DFT results

Q: What does DFT (r2SCAN) give for HfRh4In2Si (space group P4/mmm) (+2% biaxial strain in the (001) plane, other dimensions held)?
A: The average distance from each atom to its closest neighbor is 2.731 Å, the minimum first-shell distance around Hf is 2.858 Å and the d_max from Hf to its first coordination shell is 3.085 Å.

Q: What does DFT-PBEsol give for PuCo2Si2 (space group Fmmm) (uniaxial [100] strain of +2.25%, laterally clamped)?
A: The average distance from each atom to its closest neighbor is 2.407 Å, the minimum first-shell distance around Si is 2.266 Å and the d_max from Si to its first coordination shell is 2.491 Å.

Q: What does DFT (r2SCAN) give for LiMgPtBi (space group F-43m) (on the lattice of LiMgPtSb)?
A: The average distance from each atom to its closest neighbor is 2.806 Å and the Bi-site bond length averaged over the 8 nearest neighbours is 2.806 Å.

Task: estimate the DFT (r2SCAN) result for η-AuSn4 (space group Ccce) (uniaxial [100] strain of +3.6%, laterally clamped).
Answer: average distance from each atom to its closest neighbor 2.924 Å, minimum first-shell distance around Au 2.924 Å and d_max from Au to its first coordination shell 2.925 Å

Task: estimate the DFT (r2SCAN) result for V7Mo (space group P4/mmm) (on the lattice of Nb7Mo).
Answer: average distance from each atom to its closest neighbor 2.809 Å and average first-shell bond length around the V site 2.921 Å

Task: estimate the DFT (r2SCAN) result for double perovskite La2FeCoO6 (space group R-3) (uniaxial [0001] strain of -2.25%, laterally clamped).
Answer: average distance from each atom to its closest neighbor 2.021 Å, minimum first-shell distance around La 2.434 Å and d_max from La to its first coordination shell 2.708 Å

Task: estimate the DFT (r2SCAN) result for NbWRuNi5 (space group Pmm2) ((001) in-plane biaxial strain of -3%, no out-of-plane cell relaxation).
Answer: average distance from each atom to its closest neighbor 2.504 Å, minimum first-shell distance around Ni 2.466 Å and d_max from Ni to its first coordination shell 2.617 Å

Q: What does DFT-PBEsol give for Gd6CoTe2 (space group P-62m) (uniaxial [0001] strain of -3%, laterally clamped)?
A: The average distance from each atom to its closest neighbor is 2.959 Å, the minimum first-shell distance around Co is 2.721 Å and the d_max from Co to its first coordination shell is 2.721 Å.